rev-vdW-DF2//r2SCAN+rVV10 predicts that the etch step (*O)2SiF2 + HCl(g) + NH3(g) → (*O)SiClF2 + *OH + NH3(g) (HCl breaking the Si-O back bond, with NH3 as the proton's relay) on OH-terminated α-quartz SiO2(0001) (geminal silanols, 9.7 OH/nm²) (1.44 nm² cell) (remark: not checked against measurements) has a ΔE_rxn with reactants and products at infinite separation of 0.67 eV, an energy of the separated products relative to the separated reactants for the best site found of 0.22 eV and a ΔE (separated reactants → adsorbed products) of 0.13 eV.
rev-vdW-DF2 gives HCO* → CH* + O* on the Si-terminated Mo5Si3(110) surface (remark: not checked against measurements) a surface reaction energy ΔE, each adsorbate in its own cell of -1.46 eV.
RPBE//r2SCAN+rVV10 predicts that the etch step *TaOCl + *Cl → TaOCl2(g) (the Ta is an adatom, and takes Cl from the terrace) on Ta(110) with 4.9 Cl/nm² on the terrace (1.23 nm² cell) (remark: not checked against measurements) has a ΔEr for forming the adsorbed products, before they desorb of 0.49 eV.
RPBE//rev-vdW-DF2 predicts that the elementary step CoCl2* → CoCl* + Cl* on CoSi(100) (Co/Si termination) precovered with 8.5 Cl nm⁻² (1.17 nm² cell) (remark: this method puts whole depositions too far uphill; the surface itself rearranges; the layer rearranges into a higher form than its reference, and a lower one may exist; an adsorbed state may be short-lived; the products may have a lower form, or attract) has a surface reaction energy ΔE, each adsorbate in its own cell of 0.58 eV.
rev-vdW-DF2 predicts that the reaction HfCp2Cl* → HfCp2* + Cl* on Hf/N-terminated HfN(100) (remark: this method puts whole depositions too far uphill) has a surface reaction energy ΔE, each adsorbate in its own cell of 0.11 eV.
r2SCAN on r2SCAN+rVV10 geometries predicts that the reaction Si-O + HCl → Si-Cl + H-O of one molecule with one Si-O bond in borophosphosilicate glass with three B and two P to 14 Si (modelled as Si28B6P4O75) (at one 1.61 Å bond picked for a low transition state, with the attacked Si bonded to 4 O, and the leaving O to 2 Si at an angle of 140° to the bond) (remark: the same calculation in r2SCAN+rVV10 missed its lab check on reaction energies; the glass is a bond-switching model; the attacked bond doesn't fully break) has an E(product) − E(empty glass) − E(free molecule) of 0.85 eV.
RPBE//r2SCAN+rVV10 gives the reaction N2H4 → NHNH2* + H* (dissociative adsorption) on bare Ti(0001) (1.19 nm² cell) (remark: not checked against measurements; its electronic state is in doubt; r2SCAN+rVV10's magnetism here may be an artefact) a reaction energy with the separated reactants as the zero of energy, to the product of -2.79 eV.
HSE06-D3(BJ)//r2SCAN+rVV10 with a CCSD(T) cluster correction predicts that the etch step F(g) → F (on the site's own Si), with the surface's Si-Si (the named bond) parted (the first reaction of F• near the Si-Si back bond of (*Si)2SiCl2; once the site has reacted with 1 Cl2) on Si(100)(2×1)-Cl, one Cl atop each dimer atom (1.18 nm² cell) (remark: not checked against measurements; includes the strain of a crowded layer; its electronic state is in doubt) has a reaction energy with the separated reactants as the zero of energy of -4.44 eV.
rev-vdW-DF2 predicts that the reaction CoCp(CO)2* → Co(cyclo[CCHCHCHCH])(CO)2* + H* on Co/Si-terminated CoSi2(110) (remark: this method puts whole depositions too far uphill) has a surface reaction energy ΔE, each adsorbate in its own cell of -0.49 eV.
r2SCAN+rVV10//rev-vdW-DF2 gives the reaction Si2H6* → 2 SiH3* on Si-terminated tetragonal MoSi2(112) precovered with 8.1 Cl per nm² (1.24 nm² cell) (remark: not checked against measurements; the surface itself rearranges; the layer rearranges into a higher form than its reference, and a lower one may exist; the layer has a lower arrangement that the search missed; may include a further rebuilding of the surface) a surface reaction energy ΔE, each adsorbate in its own cell of 0.75 eV.
RPBE//rev-vdW-DF2 predicts that the bond-breaking step that turns adsorbed SiFI2 into adsorbed SiFI plus iodine adatom on Si/Ti-terminated Ti5Si3(0001) (remark: not checked against measurements; the program warned about an electronic state) has a surface reaction energy ΔE, each adsorbate in its own cell of -1.26 eV.
optB88-vdW//rev-vdW-DF2 gives the reaction CH3* → CH2* + H* on Al-terminated γ-TiAl(110) precovered with 10.2 CH3 per nm² (1.37 nm² cell) (remark: not checked against measurements; the surface itself rearranges; the layer rearranges into a lower form than its reference; the layer has a lower arrangement that the search missed; may include a further rebuilding of the surface) a surface reaction energy ΔE, each adsorbate in its own cell of -0.92 eV.
RPBE//rev-vdW-DF2 gives the reaction Ir(CH3C(O)CHC(CH2)O)(acac)* → Ir(acac)* + CH3C(O)CHC(CH2)O* on Ir(100) (acac: acetylacetonate) (remark: this method puts whole depositions too far uphill) a surface reaction energy ΔE, each adsorbate in its own cell of -0.10 eV.
optB88-vdW//rev-vdW-DF2 gives the reaction TaH2(NH3)Cp2* → TaH(NH3)Cp2* + H* on N-terminated ε-TaN(10-11) (remark: this method puts whole depositions too far uphill; an adsorbate's ring lies on the surface, and has nearly left its metal) a surface reaction energy ΔE, each adsorbate in its own cell of -0.44 eV.
r2SCAN+rVV10//rev-vdW-DF2 gives the reaction CuI* → Cu* + I* on Al/Cu-terminated η2-CuAl(001) (axes b < c < a) (remark: this method puts whole depositions too far uphill) a surface reaction energy ΔE, each adsorbate in its own cell of 0.51 eV.
r2SCAN+rVV10 gives the etch step (*N)(*O)2Si(NH2) + HCl(g) → (*O)2SiCl(NH2) + *NH (HCl breaking the Si-N back bond) on amorphous Si2N2O with 1.7 NH2, 3.4 OH and 3.4 NH per nm² (at the Si that starts bonded to O at 1.63, O at 1.64, N at 1.71 and N at 1.72 Å, whose 1.72 Å bond breaks, 1.18 nm² cell) (remark: not checked against measurements; its edge-sharing tetrahedra may be unusually reactive; one patch of a glass that a learned potential made; one site of one small amorphous model; the surface is metastable, as it has a lower form) a product energy minus the sum of the isolated reactant energies of 0.10 eV.